Computed values

CaPd₂Ag₄ (space group I4/mmm, tetragonal) / r2SCAN / volume: 18.5 Å³/atom
B3 BeSe, under biaxial strain of -1.2% in the (111) plane / CAM-B3LYP / volume: 16.7 Å³/atom
In₂Al₂N₃As (space group Cmm2, orthorhombic) / LDA / volume: 15.0 Å³/atom
CdInSbS (space group R3m, rhombohedral) / vdW-DF2 / volume: 34.1 Å³/atom
CaAg₂In (space group P4/mmm, tetragonal) / PBEsol / volume: 21.4 Å³/atom
La₂Zn₂AsSbO₂ (space group P4mm, tetragonal), under biaxial strain of +0.8% in the (001) plane / AM05 / volume: 19.7 Å³/atom
Rb₂InScS₄ (space group P3̄m1, trigonal) / PBEsol / volume: 24.1 Å³/atom
NbMo₂Se₂Te₄ (space group P6̄m2, hexagonal) / r2SCAN+rVV10 / volume: 25.3 Å³/atom
BaTa₂O₆ (space group P3̄1m, trigonal), under biaxial strain of -0.8% in the (0001) plane / PET-OMat-S (machine-learned potential) / volume: 16.0 Å³/atom
Cd3Hg2S4Te (space group Imm2), at 1 GPa / PET-MAD-S 1.6 (machine-learned potential) / volume: 26.9 Å³/atom
BaNiSn3 (space group I4mm), -1% biaxial strain in the (001) plane / PBEsol / volume: 24.5 Å³/atom
Ba3Mn2O5 (space group Immm) / PBEsol (remark: not the ground state) / volume: 15.8 Å³/atom
Ba₂Sr₂CaO₅ (space group Cm, monoclinic) / r2SCAN+D3(BJ) / volume: 17.9 Å³/atom
CsNaMg₂P₂ (space group P4mm, tetragonal) / LDA / volume: 25.4 Å³/atom
CsKH₂I₄ (space group I422, tetragonal), 1.5 GPa / CHGNet 0.3.0 (machine-learned potential) / volume: 35.3 Å³/atom
Ir2RhCu (space group Pmm2) / r2SCAN / volume: 13.5 Å³/atom
ZnInGaTe4 (space group I-4) / WC / volume: 31.1 Å³/atom
Cu₂MnSbS₄ (space group I4̄2m, tetragonal) / rMS-RPBEl / volume: 21.2 Å³/atom
LaNi₂Si₂ (space group I4/mmm, tetragonal) / MACE-MPA-0 (machine-learned potential) / volume: 16.5 Å³/atom
TaNiGa (space group F4̄3m, cubic), under biaxial strain of -2% in the (001) plane / r2SCAN / volume: 15.1 Å³/atom
BeS (space group P3̄m1, trigonal), under biaxial strain of -3% in the (0001) plane / PBEsol+D3(BJ) / volume: 13.9 Å³/atom
KAgF₆ (space group R3̄m, rhombohedral), 6 GPa / r2SCAN+D4 / volume: 12.6 Å³/atom
ordered Cd₀.₆Zn₀.₄S (space group R3m, rhombohedral) / r2SCAN / volume: 23.0 Å³/atom
Hg4MgS4Te (space group Imm2) / PBEsol / volume: 26.4 Å³/atom